Calculated properties

formula	case	theory	remark	shortest distance from the molecule's O to the surface's Cu [Å]	height of the precursor's Ru above the undisturbed layer's top heavy atom [Å]	net Bader charge of the adsorbed molecule [e]
bare Cu(111)	RuO4 adsorbed on a full inhibitor layer of isopropanol (bound by iPrOH → C3H7O* + ½ H2; 3.4 per nm²), less one molecule per cell,, 1.48 nm² cell	r2SCAN+rVV10	the inhibitors move aside, over an unknown barrier	1.95	-0.8	-2.07